## CuAu-ordered GaAlAs2 in P-4m2, Sc on Al's site, an ordered alloy, in the growth that favours it most, with chemical potentials relative to the elements of -2.29 eV for Sc and -0.34 eV for Al
r2SCAN with HSE06 band edges results
remark: not checked against measurements
formation energy at the VBM for charge state 0: 1.58 eV
defect formation energy E^f for a mid-gap Fermi level: 1.58 eV

## cubic SrTiO3 in Pm-3m, Nb on Ti's site, in the growth that favours it most, with chemical potentials relative to the elements of 0 eV for Nb and -1.53 eV for Ti
r2SCAN with HSE06 band edges results
remark: not checked against measurements
formation energy at the VBM for charge state +1: -3.20 eV
defect formation energy E^f for a mid-gap Fermi level: -1.53 eV

## 4H-silicon carbide in P6_3mc, No. 186, tin replacing carbon, at the 2b Wyckoff position, CN = 4 (Si), d_avg = 1.88 Å, growth conditions most favourable for incorporation, Δμ(Sn) = 0 eV, Δμ(C) = -0.59 eV, zero = pure element
r2SCAN with HSE06 band edges results
remark: not converged with the cell's size; the defect may not keep this charge in a larger cell; an unsure finite-size correction; not checked against measurements
formation energy at the VBM for charge state +4: 6.26 eV

## hafnon (hafnium silicate), arsenic replacing oxygen, under the most favourable growth conditions for the dopant, Δμ_As = 0 eV and Δμ_O = -4.47 eV relative to the elemental phases
r2SCAN with HSE06 band edges results
remark: an unsure finite-size correction; not converged with the cell's size; not checked against measurements
formation energy at the VBM for charge state +5: -8.17 eV

## zinc-blende GeSi in F-43m, Cu on Ge's site, in the growth that favours it most, with chemical potentials relative to the elements of -0.1 eV for Cu and 0 eV for Ge
r2SCAN with HSE06 band edges results
remark: not checked against measurements
formation energy at the VBM for charge state -1: 2.60 eV
formation energy at the VBM for charge state -2: 3.35 eV
formation energy at the VBM for charge state -3: 4.53 eV
defect formation energy E^f for a mid-gap Fermi level: 2.05 eV

## wurtzite cadmium selenide in P6_3mc, No. 186, carbon replacing selenium, under the most favourable growth conditions for the dopant, Δμ_C = 0 eV and Δμ_Se = -1.45 eV relative to the elemental phases
r2SCAN+rVV10 with HSE06 band edges results
remark: an unsure finite-size correction; not checked against measurements
formation energy at the VBM for charge state +4: 5.05 eV

## GaAl7N8 in Cm, Sb on Ga's site, an ordered alloy, in the growth that favours it most, with chemical potentials relative to the elements of -0.2 eV for Sb and -0.27 eV for Ga
r2SCAN with HSE06 band edges results
remark: an unsure finite-size correction; not checked against measurements
formation energy at the VBM for charge state +2: -0.97 eV
formation energy at the VBM for charge state -4: 26.64 eV
defect formation energy E^f for a mid-gap Fermi level: 4.26 eV

## yttrium aluminum garnet (YAG), indium replacing aluminum, at the 16a Wyckoff position, CN = 6 (O), d_avg = 1.92 Å, growth conditions most favourable for incorporation, Δμ(In) = -2.98 eV, Δμ(Al) = -6.85 eV, zero = pure element
r2SCAN with HSE06 band edges results
remark: not checked against measurements
formation energy at the VBM for charge state 0: 0.42 eV
defect formation energy E^f for a mid-gap Fermi level: 0.42 eV